First-principles data

| Formula | Theory | Energy change from the start [eV] |
|---|---|---|
| Si: the Si(001) surface with 2 Br and 1 H added, and 2 Si removed, structure 627d2a | PBEsol | -2.91 |
| HfO2: monoclinic HfO2 with 2 N and 1 Si added, and 1 Hf and 1 O removed, structure 8faf3f | PBEsol | -0.87 |
| SiO2: α-quartz with 2 B and 3 O added, in charge state −2, structure 564f77 | r²SCAN | -1.49 |
| Ru: the Ru(0001) surface with 1 F and 2 H added, structure 68a5b2 | PBEsol | -3.80 |
| SiC: 4H-SiC with 3 C, 1 P and 1 H added, and 1 Si removed, in charge state +1, structure edd23c | PBEsol | 0.51 |